Simulation summary

compound	symmetry	system	lab value	functional	remark	result
YSF (yttrium sulfide fluoride)	Pnma	-1% biaxial strain in the (001) plane	-	DFT-PBEsol	-	lowest Γ-point phonon frequency excluding acoustic modes (imaginary reported as negative) 41.60 1/cm; average ε∞ 4.650; zero-frequency electronic refractive index (directional average) 2.156
GaAl4N2P3	I-4m2	-1.2% biaxial strain in the (001) plane	-	DFT-r2SCAN	-	lowest Γ-point phonon frequency excluding acoustic modes (imaginary reported as negative) 96.37 1/cm
Ni2NbTi3	P4/mmm	-	-	PET-OMat-S (machine-learned potential)	-	lowest Γ-point phonon frequency excluding acoustic modes (imaginary reported as negative) 89.76 1/cm
GaIn4As3Bi2	R3m	-	-	DFT-PBEsol	-	lowest Γ-point phonon frequency excluding acoustic modes (imaginary reported as negative) 19.79 1/cm
AgNi2Ta	P4/mmm	-	-	vdW-DF2	-	lowest Γ-point phonon frequency excluding acoustic modes (imaginary reported as negative) 79.77 1/cm
Cd5PbS6	R3	-	-	SevenNet-0 (machine-learned potential)	-	lowest Γ-point phonon frequency excluding acoustic modes (imaginary reported as negative) 37.13 1/cm
Bi2Ni	C2/m	+0.8% uniaxial strain along [001]	-	DFT-PBEsol	-	lowest Γ-point phonon frequency excluding acoustic modes (imaginary reported as negative) 56.10 1/cm
InTlNa2Br4	P2/m	+1.5% uniaxial strain along [100]	-	DFT-r2SCAN	-	lowest Γ-point phonon frequency excluding acoustic modes (imaginary reported as negative) 29.20 1/cm
Ni5Ta	P-62m	-4.5% uniaxial strain along [0001]	-	MACE-MPA-0 (machine-learned potential)	-	lowest Γ-point phonon frequency excluding acoustic modes (imaginary reported as negative) 138.1 1/cm
Bi2MgSrRb2	P-4m2	-	-	DFT-HSE06	-	lowest Γ-point phonon frequency excluding acoustic modes (imaginary reported as negative) 44.08 1/cm
Ag2MgGeSe4	I-42m	-	-	DFT-r2SCAN	-	lowest Γ-point phonon frequency excluding acoustic modes (imaginary reported as negative) 35.99 1/cm
B2NP	R3m	+1.5% biaxial strain in the (0001) plane	-	DFT-PBEsol	-	lowest Γ-point phonon frequency excluding acoustic modes (imaginary reported as negative) 189.7 1/cm
CaPbF4	I41/amd	-	-	DFT-HSE06	-	lowest Γ-point phonon frequency excluding acoustic modes (imaginary reported as negative) 79.09 1/cm
monoclinic gallium sesquisulfide	-	at 2 GPa	Ga2S3 (γ, F-43m) at ambient pressure: electronic permittivity = 5.8 (298 K, infrared reflectivity)	DFT-r2SCAN	-	lowest Γ-point phonon frequency excluding acoustic modes (imaginary reported as negative) 73.31 1/cm; average ε∞ 5.644; zero-frequency electronic refractive index (directional average) 2.376
WHfAg2O6	R-3	-	-	DFT-r2SCAN	doubtful: two programs disagree under PBEsol	lowest Γ-point phonon frequency excluding acoustic modes (imaginary reported as negative) 70.85 1/cm
hexagonal cadmium selenide	-	-1% biaxial strain in the (10-10) plane	-	PET-OMat-S (machine-learned potential)	-	lowest Γ-point phonon frequency excluding acoustic modes (imaginary reported as negative) 35.35 1/cm